Crystal  Space group  System  Theory  Remark  Result
clean AlSb(110)  -  reaction As2(g) → As2* (adsorption of a growth species), 1.61 nm² cell  r2SCAN+rVV10  not checked against measurements  adsorption energy (negative if bound) -1.62 eV
(001)-oriented monoclinic HfO2 on amorphous SiO2  -  Si atom (bonded to 3 O at 1.61 to 1.67 Å and 1 Si at 2.38 Å; 1.4 Å from the defect's centre; 0.9 Å into the amorphous SiO2 from the interface) at an O vacancy (charge 0; 1.9 Å into the amorphous SiO2 from the interface) in a stack  PBEsol ΔSCF on HSE06 geometries  atoms' shifts narrowly missed their lab check; one small model of the interface; the frozen core made Si's shifts 12% too large in test molecules  core-level Si 2p binding-energy shift (relative to the same atom without the defect) -0.50 eV; initial-state part of the Si 2p shift (relative to the same atom without the defect) -0.11 eV; final-state (screening) part of the Si 2p shift (relative to the same atom without the defect) -0.39 eV
a shorted capacitor of polar (Pca21) Hf0.5Zr0.5O2 (001) between Si-ended CoSi2(001) electrodes  -  8 cation planes thick, ordered alloy, fluorite-type CoSi2 strained to fit the film, abrupt single-domain model, polarization counted from cubic fluorite, with 1 O added for each outermost cation at its top interface, polarized away from the top interface, at the interface that the polarization points away from  r2SCAN+rVV10  not checked against measurements; the electrode is strained by up to 5.1%  areal density of contacts from the film's O to the electrode's Si 22.7 per nm²; shortest length of contacts from the film's O to the electrode's Si 1.69 Å; mean length of contacts from the film's O to the electrode's Si 1.74 Å; areal density of contacts from the film's Hf to the electrode's Si 3.8 per nm²; shortest length of contacts from the film's Hf to the electrode's Si 3.43 Å; mean length of contacts from the film's Hf to the electrode's Si 3.43 Å
a-In–Ga–Zn–O with cation ratio In:Ga:Zn = 5:1:3  -  O atom (neighbours Ga at 1.82 Å (which has 4 O), Zn at 1.99 Å (4 O), In at 2.10 Å (5 O); 2.57 Å from the defect) at an O vacancy (charge +2; the missing O was bonded to 2 In and 1 Ga; nearest metals In at 1.4 Å, In at 2.5 Å, Zn at 2.9 Å, Ga at 3.0 Å and Zn at 3.3 Å), smeared by 1 eV, energy axis anchored to the peak position measured for ZnO  r2SCAN with half a core hole  such values missed their lab check; a learned potential made the glass; includes a lasting rearrangement of the glass  onset of the O K-edge absorption (where the cross-section reaches 0.25 Mb) 531.56 eV; centroid of the O K-edge absorption (over 528 to 548 eV) 538.78 eV; peak energy of the O K-edge absorption (1st of 4 peaks) 534.5 eV; peak energy of the O K-edge absorption (2nd of 4 peaks) 537.4 eV; peak energy of the O K-edge absorption (3rd of 4 peaks) 540.9 eV; peak energy of the O K-edge absorption (4th of 4 peaks) 546.6 eV
intermetallic IrAl  No. 221  vacancy-assisted vanadium migration, Ir-site substitutional–vacancy pair, vacancy also on the Ir site  PBEsol on r2SCAN geometries  not checked against measurements  solute-vacancy binding energy (positive if they attract) 0.04 eV
Si (001) (2×1 phase, H-capped elsewhere)  -  band of the antisymmetric deformation of GeH3 bonded to Ge (mixed with the antisymmetric deformation of GeH3 bonded to Si; 2 modes per cell) at the reacting site after the step Ge2H6(g) → GeH3* + GeH3* (at the two atoms of one dimer (bare Si and bare Ge)), 2.4 nm² per periodic cell  PBEsol  not checked against measurements; the product may have lower forms  infrared intensity (per cell, field normal to the surface) 0.4 km/mol
monoclinic HfO2 (-111) surface after fluorination (18.3 × 10¹⁴ F atoms/cm²)  -  surface F atom (bonded to 2 Hf; 3.3 Å below the adsorbate-free surface's top heavy atom) beside adsorbed atomic O, adsorption density 0.76 nm⁻²  r2SCAN ΔSCF on r2SCAN+rVV10 geometries  its lab check passed, but had no case like this; the surface is metastable, as it has a lower form; a bond of the surface opens  core-level F 1s binding energy (from the vacuum level of the adsorbate-free surface, calibrated to one measured line) 693.13 eV
amorphous ternary oxide containing gallium and zinc in a mole ratio of 1 to 1  -  Ga atom (bonded to 4 O at 1.83 to 1.91 Å), quenched structure 5, no defects  r2SCAN  such values missed their lab check; a learned potential made the glass  quadrupole coupling C_Q of ⁷¹Ga 16.9 MHz; field-gradient asymmetry η 0.43
amorphous Ga2O3  -  O atom (of those within 4 Å) whose 1s level changes most at an O vacancy holding one H (charge -1; with two electrons trapped on metals)  LAK ΔSCF on r2SCAN geometries  not checked against measurements; a learned potential made the glass; some sites aren't minima in HSE06; some sites include a lasting rearrangement of the glass  scatter (1σ) of the core-level O 1s binding-energy shift (over 27 sites) 0.51 eV
elementary step chd* → cyclo[CH2CHCHCHCHCH]* + H* on Ru(0001) with coadsorbed C2H5 at 4.9 per nm²  -  1.02 nm² cell, chd: 1,3-cyclohexadiene  rev-vdW-DF2  this method missed its lab check on clean surfaces' barriers; the layer has a lower arrangement that the search missed; the layer rearranges into a higher form than its reference, and a lower one may exist; the search may have missed a lower arrangement of the layer  activation barrier from the adsorbed reactant 0.26 eV; energy of the transition state less that on the clean surface, both relative to the gas 1.92 eV
amorphous In-Zn oxide (In:Zn = 1:5)  -  O atom (neighbours Zn at 1.89 Å (which has 3 O), Zn at 1.95 Å (4 O), Zn at 2.10 Å (5 O), In at 2.19 Å (5 O)), defect-free, quenched sample 6, 1 eV broadening, energy scale calibrated to ZnO's measured peak  LAK with a full core hole on r2SCAN geometries  not checked against measurements; a learned potential made the glass  peak cross-section of the O K-edge absorption (1st of 4 peaks) 0.88 Mb; peak cross-section of the O K-edge absorption (2nd of 4 peaks) 0.87 Mb; peak cross-section of the O K-edge absorption (3rd of 4 peaks) 0.74 Mb; peak cross-section of the O K-edge absorption (4th of 4 peaks) 0.64 Mb
La-doped InGaZnO4 (R3m, 11.1% of In sites substituted, 1.4×10²¹ cm⁻³)  -  Ga and Zn on separate crystal planes, periodically arranged neutral dopants, cell fixed to the undoped r2SCAN one, spin-orbit interaction omitted  LAK on r2SCAN geometries  the same calculation in HSE06 missed its lab check  calculated change in the band gap on doping (between the host-like band edges) 0.161 eV
reactant complex (RC) for the addition reaction WOCl4 + HCOOH → W(HCOO)(OH)Cl4 in the gas phase  -  spin singlet  ωB97M-V//ωB97X-D3(BJ)  not checked against measurements  enthalpy at 298 K relative to the separated reactants -71.2 kJ/mol
isolated V adatom on Al(100)  -  -  r2SCAN+rVV10  this method missed its lab check on barriers  hopping diffusion barrier in the easiest direction 0.848 eV; barrier for exchange with a surface atom 0.460 eV
amorphous ternary oxide containing gallium and zinc in a mole ratio of 1 to 2  -  Zn atom (bonded to 4 O; 3.87 Å from the defect) at interstitial H (charge -1; as H on metal; nearest metals Zn at 1.6 Å, Zn at 1.7 Å, Zn at 2.9 Å, Zn at 3.1 Å and Ga at 3.2 Å)  r2SCAN  not checked against measurements; a learned potential made the glass; usually not the lowest form at this charge; without the cell's charged background, about 0.2 eV higher per unit of positive charge; with the core hole its sign may differ  initial-state Zn 1s binding-energy shift (relative to its element's mean in the defect-free film) -0.17 eV; initial-state Zn 1s binding-energy shift (relative to the same atom without the defect) -0.20 eV
InAl3As4 (indium aluminum arsenide)  No. 215  H_i defect, ordered alloy  G0W0 from r2SCAN + r2SCAN relaxation energies  a lower state may be missing; not converged with the cell's size; not checked against measurements  transition level above valence band (+1/-1) 1.05 eV